{"compound": "Ca₂MgTeO₆", "space_group": "P2₁/c, #14", "method": "HSE", "net moment [μB/atom]": 0.00}
{"compound": "NaGaO₂", "space_group": "R3̄m, #166", "method": "HSE", "calculated least direct gap [eV]": 5.32}
{"compound": "YPtNbO₆", "space_group": "Pna2₁, #33", "method": "r²SCAN", "energy of formation [eV/atom]": -2.46}
{"compound": "PrCdPSe", "space_group": "P3m1, #156", "method": "r2SCAN+rVV10", "density [g/cm³]": 5.57, "energy above competing phases [meV/atom]": 43}
{"compound": "Sr₂BeSb₂", "space_group": "P4₂/mcm, #132", "method": "r2SCAN+rVV10", "bulk modulus [GPa]": 41}
{"compound": "LaCu₄P₃(1 1 2) surface", "space_group": "P4/nmm, #129", "method": "r²SCAN", "surface energy [J/m2]": 0.66}
{"compound": "Ba₇Nb₆O₂₁(0001) surface", "space_group": "R3̄m, #166", "method": "r²SCAN", "remark": "on (0001), next to Ba, Nb and O", "barrier to splitting gaseous H2 in r2SCAN [eV]": 1.97, "barrier to splitting adsorbed H2 in r2SCAN [eV]": 2.07, "transition-state energy for splitting H2 in r2SCAN [eV]": 1.97}
{"compound": "MnGaGe(0 0 1) surface", "space_group": "P4/nmm, #129", "method": "r²SCAN", "surface energy [J/m2]": 1.09}